Crystal	Space group	Case	Functional	Remark	Result
In3Sb2	P-3m1	(10-10) facet, 12.7 Å film	PBEsol	doubtful	electronic density of states near the Fermi level (within about 0.2 eV) 0.469 states/eV per atom
Zr6AlAs2	P-62m	-	r2SCAN	-	a-axis lattice constant 7.368 angstrom; c lattice constant 3.902 angstrom; D_calc 6.556 g/cm³; average nearest-neighbor distance 2.809 angstrom; minimum distance between any two atoms 2.701 angstrom
ordered K0.5Li0.5Br	Cmcm	neutral bromine vacancy defect (Vac_Br) (4-fold site), 32-atom cell	MGGAC	-	calculated largest energy gap near the Fermi level 3.952 eV; calculated highest occupied to lowest unoccupied eigenvalue gap 1.462 eV
NiWO4	P2/c	(010) facet, 5.6 Å film	vdW-DF	not the ground state; doubtful: it includes the strain energy of another functional's geometry	γ_surf 0.88 J m⁻²
Cs4Na4Tl4BiSb3	R3m	-	PET-MAD-S 1.6 (machine-learned potential)	-	bulk modulus B0 14 GPa
Hf4AuSnN2	P-6m2	(11-20) surface, 4.8 Å film	optPBE-vdW	-	electronic density of states near the Fermi level (within about 0.2 eV) 0.625 states/eV per atom
ordered MoSSe0.5Te0.5	Pm	-	LDA	-	electron effective mass 0.66 m0
Li3NbO4	P2/c	zinc incorporated on the lithium sublattice (Zn_Li) (site 2 of 3), 1 in 12	r2SCAN	-	total magnetic moment per cell 1 Bohr magnetons; largest local spin magnetic moment μ_spin 0.499 Bohr magnetons
FeCuTi4Si4	Cm	-	AM05	-	electronic density of states near the Fermi level (within about 0.4 eV) 0.687 states/eV per atom
Hf5N4	I4/m	(100) facet, 10.6 Å film	BEEF-vdW	-	E_vac − EF 3.14 eV
MoFe4Pt	F-43m	neutral Fe-on-Pt antisite, 24-atom cell, from the pure elements	PBEsol	doubtful	formation enthalpy 1.03 eV
NiSeO3	Pnma	neutral Ni vacancy, 40-atom cell	HSE06	not the ground state	mean outward relaxation of the nearest neighbours around the defect 0.214 angstrom; maximum displacement of a host atom from its unrelaxed position 0.327 angstrom